First-principles data

Task: estimate the r2SCAN meta-GGA result for Ni3Ir2Zn intermetallic in No. 2.
Answer: magnetic moment per atom 0.44 Bohr magnetons per atom

Task: estimate the r2SCAN meta-GGA result for ZnIn6Bi intermetallic in No. 12.
Answer: density of states at the Fermi energy including spin-orbit interaction 0.44 per eV per atom

Task: estimate the r2SCAN+U result for RbZrVF7 in Cmcm.
Answer: average volume per atom 15.2 A^3/atom

Task: estimate the r2SCAN meta-GGA result for neodymium cobalt germanide (Nd2CoGe2) in No. 12.
Answer: g(E_F) 0.49 per eV per atom

Task: estimate the r2SCAN+rVV10 result for C10H4ClMnO4S in No. 2.
Answer: abs(C_Q) for S 25.8 MHz, highest-frequency S NQR line 14.1 MHz, chlorine electric field gradient (V_zz) 34.7 ×10²¹ V/m², Cl-site field-gradient asymmetry parameter 0.14, abs(C_Q) for Cl 68.5 MHz and highest-frequency Cl NQR line 34.3 MHz

Task: estimate the r2SCAN meta-GGA result for NiAgZn6 in P4/mmm.
Answer: plasma frequency ω_p 7.41 eV, rms electron group velocity at E_F 11.1 ×10⁵ m/s, figure of merit ρ_0λ 10.2 ×10⁻¹⁶ Ω m², lowest plasma frequency ω_p 6.36 eV, max. plasma freq. 7.89 eV and best-axis ρλ 9.24 ×10⁻¹⁶ Ω m²

Q: What does HSE06 hybrid DFT give for KTlPo2 in No. 140?
A: The computed energy gap including spin-orbit interaction is 0.00 eV.

Q: What does r2SCAN shifted to the HSE06 gap give for Ag2Cr3NbS8 in C2?
A: The refractive index n at 589 nm for polarisation normal to (100) is 3.31, the refractive index along the c axis at 589 nm is 3.44 and the index of refraction along b at a wavelength of 589 nm is 3.45.

Q: What does r2SCAN meta-GGA give for potassium rhenium hydride (K3ReH8) in No. 121?
A: The rhenium electric field gradient (V_zz) is 15.3 ×10²¹ V/m², the Re-site field-gradient asymmetry parameter is 0.00, the abs(C_Q) for Re is 719 MHz and the highest-frequency Re NQR line is 216 MHz.

Task: estimate the r2SCAN meta-GGA result for Na2Cd(SO4)2·2H2O in P21/c.
Answer: density-of-states mass of conduction electrons 0.58 m_0, effective conduction band density of states (300 K) 1.1e+19 cm⁻³, energy difference between the first and second conduction bands 0.54 eV, effective mass of a hole (m*_h) 3.7 m_0, hole DOS mass m_dh 3.5 m_0 and effective density of states for holes at T = 300 K 1.6e+20 cm⁻³

Task: estimate the r2SCAN meta-GGA result for calcium gold silicide (Ca2AuSi3) in No. 69.
Answer: resistivity–mean free path product along the worst axis 106 ×10⁻¹⁶ Ω m²

Task: estimate the r2SCAN meta-GGA result for Zr3RuRh2 in P4/mmm.
Answer: average QTAIM charge of Zr 1.56 e, average QTAIM charge of Ru -1.56 e and average QTAIM charge of Rh -1.56 e

Task: estimate the r2SCAN meta-GGA result for lutetium nickel germanide (LuNi2Ge2) in No. 139.
Answer: lutetium electric field gradient (V_zz) -3.23 ×10²¹ V/m², Lu-site field-gradient asymmetry parameter 0.00, abs(C_Q) for Lu 273 MHz, highest-frequency Lu NQR line 58.5 MHz, nickel electric field gradient (V_zz) 0.79 ×10²¹ V/m² and Ni-site field-gradient asymmetry parameter 0.00

Task: estimate the r2SCAN meta-GGA result for Ti4NbRu5 intermetallic in No. 123.
Answer: reflectance at 450 nm 64 %, reflectance at 550 nm 59 %, reflectance at 633 nm 58 % and reflectance at 650 nm 57 %

Task: estimate the r2SCAN meta-GGA result for thorium chromium boride (ThCr2B6) in No. 71.
Answer: 400–700 nm absorption cross section per volume of a sphere in water in the small-particle limit 17 μm²/μm³ and 700–1350 nm absorption cross section per volume of a sphere in water in the small-particle limit 4.8 μm²/μm³

Q: What does r2SCAN+rVV10 give for magnesium aluminum carbide (MgAlC) in No. 166?
A: The mean Bader atomic volume of magnesium is 14.1 Å3, the mean Bader atomic volume of aluminum is 4.2 Å3 and the mean Bader atomic volume of carbon is 22.6 Å3.